Computed values

* triclinic Ba$_4$Hg$_2$AsP$_3$ in P1, triclinic, P1 atomic arrangement with 38% mixed pairs: HSE06 calculated energy band gap 0.88 eV